1. Y3Sc2AlPN5 [P1], far pair: PET-OMat-S (machine-learned potential) defect–defect interaction energy (negative if attractive) 0.342 eV
2. rhombohedral Na6P2SbSe7 [R3m, no. 160], far pair: SevenNet-0+D3(BJ) (machine-learned potential) defect–defect interaction energy (negative if attractive) 0.201 eV
3. orthorhombic AuPd5Mg2Ca4As8 [Amm2, no. 38], close pair: PET-MAD-S 1.6 (machine-learned potential) defect–defect interaction energy (negative if attractive) 0.021 eV
4. orthorhombic Bi6O3GeS5 [Cmme, no. 67], middle pair: DFT (LDA) (remark: doubtful: it includes the strain energy of another functional's geometry) defect–defect interaction energy (negative if attractive) -0.487 eV
5. Ga7AlSiAs7 [P1], far pair: PBEsol+D3(BJ) (remark: doubtful: it includes the strain energy of another functional's geometry) defect–defect interaction energy (negative if attractive) 0.145 eV
6. Hf6Zn5CoN2 [Ima2], middle pair: DFT (PBEsol) defect–defect interaction energy (negative if attractive) -0.130 eV
7. Mn2ZnGa9 [P1], middle pair: CHGNet 0.3.0 (machine-learned potential) defect–defect interaction energy (negative if attractive) 0.018 eV
8. orthorhombic In4Sr2O7N [Pma2, no. 28], middle pair: DFT (r2SCAN) (remark: doubtful: a label or description may not fit the structure that was computed) defect–defect interaction energy (negative if attractive) 0.086 eV
9. Sr4CaB3PN5 [Pm], far pair: SevenNet-0 (machine-learned potential) (remark: doubtful: the cells may differ in a second way, such as a distortion that only some of them made, so their differences needn't come from the stated change) defect–defect interaction energy (negative if attractive) -0.872 eV
10. tetragonal Al7Au16Ge [P4/mmm, no. 123], far pair: hybrid DFT (HSE06) (remark: doubtful: it includes the strain energy of another functional's geometry) defect–defect interaction energy (negative if attractive) 0.005 eV
11. AlZn5SeTe5 [Aem2], middle pair: OFR2 (remark: doubtful: it includes the strain energy of another functional's geometry) defect–defect interaction energy (negative if attractive) 0.041 eV
12. triclinic Mo2W9Si16 [P1, no. 1], far pair: hybrid DFT (HSE06) (remark: doubtful: it includes the strain energy of another functional's geometry) defect–defect interaction energy (negative if attractive) -1.195 eV